Calculated properties

Calculations on an O atom (bonded to H and C; donating an H bond to N) of intact adsorbed HCOOH on clean (10-10) surface of GaN (θ = 1.01 nm⁻²) with r2SCAN ΔSCF on r2SCAN+rVV10 geometries (remark: not checked against measurements; at best metastable, as a reacted form is lower) yield an O 1s core-electron binding energy shift (ΔCEBE) relative to the O with bonded neighbours H and C in HCOOH vapour of -3.89 eV, an initial-state O 1s core-level shift vs. O bonded to H and C in gas-phase HCOOH of -1.74 eV and a ΔE_final O 1s vs. O bonded to H and C in HCOOH vapour of -2.15 eV.